DFT results

HfZr4Ti2N7 [R3m], C on the N site (C_{N}) (site 2 of 7), 14.3% C doping
functional: HISS
DOS within ~0.4 eV of EF: 0.281 states/eV per atom

Sc4MoAl3 [I4/mmm], neutral Al vacancy (V_{Al}) (8-fold site), relative to the pure elements, supercell of 32 atoms
functional: r2SCAN+SOC
remark: doubtful: it includes the strain energy of another functional's geometry
formation enthalpy: 2.4 eV

Ti3Sn [Pm-3m], vanadium on the Sn site, 1 of 8 replaced
functional: DFT (PBEsol)
substitutional energy: 1.3 eV

RuSn2 [I4/mcm], In on the Sn site (In_{Sn}), 1 of 16 replaced
functional: BEEF-vdW
DOS within ~0.4 eV of EF: 0.681 states/eV per atom